r²SCAN (VASP, relaxed, arrangements: 3, force limit: 0.015) run on Si migration along the Si⁰–Si²⁺–O path at a rough Si(001)/SiO₂ interface (entry 30, Si–Si bond length 2.35 Å, Si–O–Si bond angle 144°) finished: formation energy relative to the atom in crystalline Si = 3.35 eV
HSE06 run on Ge migration along Si⁴⁺-O-Si⁴⁺ in amorphous SiO₂ containing an oxygen vacancy (across site 28, Si-O-Si angle 136°) finished: formation energy relative to the atom in crystalline Si = 4.63 eV, energy change in the hop = 0.450 eV, migration barrier = 0.76 eV
HSE06 (VASP, on relaxed structures, arrangements: 3) run on Si⁰→Si¹⁺→O hop of boron at the (001)-oriented Si/SiO₂ interface (structural model A, entry no. 29, Si–Si = 2.37 Å, Si–O–Si = 141°) with -1.2% applied strain finished: formation energy relative to the atom in crystalline Si = 2.70 eV